Calculated properties

According to transition-state theory on r²SCAN+rVV10 (no better than guessing on published processes), the initial uptake of (tert-butylimido)tris(dimethylamido)tantalum after the inhibitor aniline (100 Pa; a layer with a one-molecule gap in each cell wherever it stays) on bare W(110) versus amorphous Si3N4 with 4.3 NH2 and 4.3 NH per nm² (precursor supplied at 10 Pa) (remark: this method missed its lab check on sticking probabilities; first steps on ideal surfaces, not a film's selectivity; one patch of a glass that a learned potential made; the limits are for a further step that takes 1 s or no time; the slab has a lower form; this approach missed its lab check on selectivity; uptake on W(110) may be too high) has a lower limit of log_10[R_uptake(W(110))/R_uptake(Si3N4)] at 350 °C of -0.3 and an upper limit of the log10 uptake-rate ratio W(110)/Si3N4 at 350 °C of 3.4.